Calculated properties

TaNbAs2 (Pc, #7) by DFT (PBEsol) -> Hill shear modulus 100.9 GPa, Young's modulus (Voigt–Reuss–Hill average) 255.9 GPa, highest zone-center phonon frequency of the computed cell 295.7 1/cm, Poisson's ratio (Voigt–Reuss–Hill average) 0.268, longitudinal wave velocity of the polycrystalline aggregate 5.560 km s⁻¹, S-wave velocity of the polycrystalline material 3.130 km s⁻¹
SrCaAg2As2 (P-3m1, #164) by PET-OMAD-S (machine-learned potential) -> Hill shear modulus 31.01 GPa, Young's modulus (Voigt–Reuss–Hill average) 78.32 GPa, stiffness matrix element C11 132.3 GPa, stiffness matrix element C12 52.06 GPa, stiffness matrix element C13 31.66 GPa, stiffness matrix element C33 55.70 GPa
Cs3KAg2Sb2 (Pm) by r2SCAN meta-GGA -> Hill shear modulus 6.19 GPa, Young's modulus (Voigt–Reuss–Hill average) 16.45 GPa, Poisson's ratio (Voigt–Reuss–Hill average) 0.328, longitudinal wave velocity of the polycrystalline aggregate 2.298 km s⁻¹, S-wave velocity of the polycrystalline material 1.162 km s⁻¹, Debye temperature from elastic constants 112.8 K
LaAlB2O6 (R-3, #148) by SevenNet-0+D3(BJ) (machine-learned potential) -> Hill shear modulus 61.05 GPa, Young's modulus (Voigt–Reuss–Hill average) 160.7 GPa, stiffness matrix element C11 314.4 GPa, stiffness matrix element C12 114.4 GPa, stiffness matrix element C13 93.61 GPa, stiffness matrix element C33 160.6 GPa
TaRh8 (I4/mmm, #139) by PET-OMat-S (machine-learned potential) -> Hill shear modulus 126.6 GPa, Young's modulus (Voigt–Reuss–Hill average) 323.2 GPa, stiffness matrix element C11 439.8 GPa, stiffness matrix element C12 98.91 GPa, stiffness matrix element C13 185.3 GPa, stiffness matrix element C33 351.2 GPa
Zr6ON (P312, #149) by MACE-MPA-0 (machine-learned potential) -> Hill shear modulus 53.67 GPa, Young's modulus (Voigt–Reuss–Hill average) 141.6 GPa, highest zone-center phonon frequency of the computed cell 445.2 1/cm, alloy formation enthalpy from the P-31c parent compounds Zr3O and Zr3N -1.379 meV atom⁻¹, Poisson's ratio (Voigt–Reuss–Hill average) 0.319, longitudinal wave velocity of the polycrystalline aggregate 5.542 km s⁻¹
Sr4AsPClBr (P2/m, #10) by DFT-LDA -> Hill shear modulus 23.09 GPa, Young's modulus (Voigt–Reuss–Hill average) 57.59 GPa, Poisson's ratio (Voigt–Reuss–Hill average) 0.247, longitudinal wave velocity of the polycrystalline aggregate 4.116 km s⁻¹, S-wave velocity of the polycrystalline material 2.385 km s⁻¹, Debye temperature from elastic constants 255.8 K
Cr5Co (Cmmm, #65) by MACE-MPA-0 (machine-learned potential) -> Hill shear modulus 100.8 GPa, Young's modulus (Voigt–Reuss–Hill average) 252.6 GPa, Poisson's ratio (Voigt–Reuss–Hill average) 0.253, longitudinal wave velocity of the polycrystalline aggregate 6.319 km s⁻¹, S-wave velocity of the polycrystalline material 3.633 km s⁻¹, Debye temperature from elastic constants 531.3 K
Zr4Si4Te2SeS (I4mm) by DFT (PBEsol) -> Hill shear modulus 67.67 GPa, Young's modulus (Voigt–Reuss–Hill average) 162.3 GPa, highest zone-center phonon frequency of the computed cell 378.2 1/cm, alloy formation enthalpy from the P4mm parent compounds Zr2Si2TeSe and Zr2Si2TeS 2.540 meV atom⁻¹, Poisson's ratio (Voigt–Reuss–Hill average) 0.199, longitudinal wave velocity of the polycrystalline aggregate 5.454 km s⁻¹
Cu2ZnGeTe3Se (Cm, #8) by PET-MAD-S 1.6 (machine-learned potential) -> Hill shear modulus 25.13 GPa, Young's modulus (Voigt–Reuss–Hill average) 65.32 GPa, highest zone-center phonon frequency of the computed cell 229.4 1/cm, alloy formation enthalpy from the I-42m parent compounds Cu2ZnGeTe4 and Cu2ZnGeSe4 8.581 meV atom⁻¹, Poisson's ratio (Voigt–Reuss–Hill average) 0.299, longitudinal wave velocity of the polycrystalline aggregate 3.876 km s⁻¹
RbKMg2Bi2 (P4mm, #99) by DFT (PBEsol) -> Hill shear modulus 12.72 GPa, Young's modulus (Voigt–Reuss–Hill average) 31.61 GPa, stiffness matrix element C11 48.29 GPa, stiffness matrix element C12 7.33 GPa, stiffness matrix element C13 11.87 GPa, stiffness matrix element C33 28.60 GPa
HfZr5VSb2 (Amm2, #38) by MACE-MPA-0 (machine-learned potential) -> Hill shear modulus 49.07 GPa, Young's modulus (Voigt–Reuss–Hill average) 127.3 GPa, highest zone-center phonon frequency of the computed cell 202.9 1/cm, alloy formation enthalpy from the P-62m parent compounds Zr6VSb2 and Hf6VSb2 8.789 meV atom⁻¹, Poisson's ratio (Voigt–Reuss–Hill average) 0.297, longitudinal wave velocity of the polycrystalline aggregate 4.629 km s⁻¹
Pd6AlIn (Fm-3m, #225) by SevenNet-0 (machine-learned potential) -> Hill shear modulus 39.95 GPa, Young's modulus (Voigt–Reuss–Hill average) 110.6 GPa, stiffness matrix element C11 191.7 GPa, stiffness matrix element C12 143.8 GPa, stiffness matrix element C44 56.26 GPa, Poisson's ratio (Voigt–Reuss–Hill average) 0.385
MgZnC2N4 (I212121, #24) by PET-OMat-S (machine-learned potential) -> Hill shear modulus 18.73 GPa, Young's modulus (Voigt–Reuss–Hill average) 51.18 GPa, highest zone-center phonon frequency of the computed cell 2109 1/cm, alloy formation enthalpy from the I-42d parent compounds ZnCN2 and MgCN2 0.715 meV atom⁻¹, Poisson's ratio (Voigt–Reuss–Hill average) 0.366, longitudinal wave velocity of the polycrystalline aggregate 5.931 km s⁻¹
BaSr2Zn3O6 (C2, #5) by rigid-ion Morse (force field) -> Hill shear modulus 27.32 GPa, Young's modulus (Voigt–Reuss–Hill average) 73.52 GPa, highest zone-center phonon frequency of the computed cell 737.6 1/cm, alloy formation enthalpy from the P3121 parent compounds BaZnO2 and SrZnO2 -0.732 meV atom⁻¹, Poisson's ratio (Voigt–Reuss–Hill average) 0.345, longitudinal wave velocity of the polycrystalline aggregate 4.685 km s⁻¹
SrCaGa4 (F-43m) by PET-OMAD-S (machine-learned potential) -> Hill shear modulus 32.67 GPa, Young's modulus (Voigt–Reuss–Hill average) 80.49 GPa, stiffness matrix element C11 92.33 GPa, stiffness matrix element C12 28.82 GPa, stiffness matrix element C44 33.30 GPa, Poisson's ratio (Voigt–Reuss–Hill average) 0.232
Cs2CaZn2Se3S (Cm, #8) by HSE06 hybrid DFT -> Hill shear modulus 16.01 GPa, Young's modulus (Voigt–Reuss–Hill average) 39.76 GPa, alloy formation enthalpy from the C2/m parent compounds Cs2CaZn2S4 and Cs2CaZn2Se4 8.399 meV atom⁻¹, Poisson's ratio (Voigt–Reuss–Hill average) 0.242, longitudinal wave velocity of the polycrystalline aggregate 3.262 km s⁻¹, S-wave velocity of the polycrystalline material 1.904 km s⁻¹
CoNi5Zn6 (Cmmm, #65) by PET-OMat-S (machine-learned potential) -> Hill shear modulus 36.67 GPa, Young's modulus (Voigt–Reuss–Hill average) 101.7 GPa, Poisson's ratio (Voigt–Reuss–Hill average) 0.386, longitudinal wave velocity of the polycrystalline aggregate 4.794 km s⁻¹, S-wave velocity of the polycrystalline material 2.064 km s⁻¹, Debye temperature from elastic constants 303.5 K
Ge5Se6 (C2/m, #12) by PET-OMat-S (machine-learned potential) -> Hill shear modulus 21.90 GPa, Young's modulus (Voigt–Reuss–Hill average) 54.89 GPa, Poisson's ratio (Voigt–Reuss–Hill average) 0.253, longitudinal wave velocity of the polycrystalline aggregate 3.508 km s⁻¹, S-wave velocity of the polycrystalline material 2.016 km s⁻¹, Debye temperature from elastic constants 232.9 K
CmCd3O4 (Pm-3m, #221) by HSE06 hybrid DFT -> Hill shear modulus 49.86 GPa, Young's modulus (Voigt–Reuss–Hill average) 133.3 GPa, largest single-site spin moment (m_max) 6.508 μ_B, ΔH_mix referenced to CmO (Fm-3m) and CdO (Fm-3m) -97.22 meV atom⁻¹, Poisson's ratio (Voigt–Reuss–Hill average) 0.336, longitudinal wave velocity of the polycrystalline aggregate 4.640 km s⁻¹
CaMgIn (P4/nmm, #129) by MACE-MPA-0 (machine-learned potential) -> Hill shear modulus 15.35 GPa, Young's modulus (Voigt–Reuss–Hill average) 39.79 GPa, stiffness matrix element C11 40.51 GPa, stiffness matrix element C12 29.35 GPa, stiffness matrix element C13 24.51 GPa, stiffness matrix element C33 56.96 GPa
Y2GaSi2 (Immm, #71) by PET-OMAD-S (machine-learned potential) -> Hill shear modulus 46.80 GPa, Young's modulus (Voigt–Reuss–Hill average) 117.8 GPa, Poisson's ratio (Voigt–Reuss–Hill average) 0.258, longitudinal wave velocity of the polycrystalline aggregate 5.313 km s⁻¹, S-wave velocity of the polycrystalline material 3.033 km s⁻¹, Debye temperature from elastic constants 370.8 K
RbMn4CrS8 (Cm) by SevenNet-l3i5 (machine-learned potential) -> Hill shear modulus 20.28 GPa, Young's modulus (Voigt–Reuss–Hill average) 8.35 GPa, highest zone-center phonon frequency of the computed cell 340.6 1/cm, alloy formation enthalpy from the C2/m parent compounds RbCr5S8 and RbMn5S8 2.634 meV atom⁻¹, Poisson's ratio (Voigt–Reuss–Hill average) -0.794, longitudinal wave velocity of the polycrystalline aggregate 2.616 km s⁻¹
CoPtCu4 (P-3m1, #164) by PET-OMat-S (machine-learned potential) -> Hill shear modulus 63.69 GPa, Young's modulus (Voigt–Reuss–Hill average) 169.3 GPa, stiffness matrix element C11 285.0 GPa, stiffness matrix element C12 119.3 GPa, stiffness matrix element C13 103.4 GPa, stiffness matrix element C33 263.7 GPa